With PBE, we obtain for HfTi2N3 (Immm) (remark: doubtful: it includes the strain energy of another functional's geometry) a mixing energy relative to HfN and TiN in the Fm-3m structure of 8.113 meV/atom.